| compound | space group | theory | formation energy from the elements [eV atom⁻¹] |
|---|---|---|---|
| rhombohedral ordered SnS1.75Se0.25 | #160 | DFT (r2SCAN) | -0.5 |
| hexagonal AgAsLa | #194 | DFT (LDA) | -0.8 |